| crystal | symmetry | functional | remark | bulk modulus [GPa] |
|---|---|---|---|---|
| Al<sub>3</sub>NiTa<sub>2</sub> | R-3m | EAM (force field) | doubtful: it relaxed to a cell whose proportions differ from the given one's by over 8% | 123 |
| Zn<sub>2</sub>AgHf | F-43m | hybrid DFT (HSE06) | - | 110 |